First-principles data

Sr2NpPuO6 (strontium neptunium plutonium oxide) in No. 14 | r2SCAN | me* (DOS): 8.3 m0 | conduction-band effective DOS at 300 K: 6e+20 cm^-3 | gap to the next-higher conduction band in the same spin channel: 0.00 eV | separation between Ec↑ and Ec↓: 1.12 eV | effective hole mass: 4.8 m0 | valence band DOS mass: 2.5 m0
BaPt2Ge2 (barium platinum germanide) in No. 12 | r2SCAN | Re(ε) at 633 nm: 4.7 | Im(ε) at 633 nm: 19